At the r2SCAN meta-GGA level, a Σ5(210) grain boundary in Cu, second form, with S in hole 2 shows an E_seg per defect of -0.832 eV, a boundary energy γ of 0.64 J m-2, a grain boundary expansion of 0.806 Å and a grain boundary specific resistivity of 0.6145 fΩ m².
At the r2SCAN meta-GGA level, a (10-11) grain boundary in Ru with interstitial S at site 1 and substitutional S at the tight site shows an E_seg per defect of -1.26 eV, a boundary energy γ of -2.48 J m-2, a grain boundary expansion of 2.17 Å and a grain boundary specific resistivity of 1.330 fΩ m².